Simulation summary

| formula | space group | system | theory | remark | hole mass (harmonic mean over directions) [m_e] |
|---|---|---|---|---|---|
| Ge5Si9 | R3m | +0.5% biaxial strain in the (10-10) plane | GFN1-xTB (tight binding) | doubtful: the gap is so narrow that the bands may be inverted | 0.266 |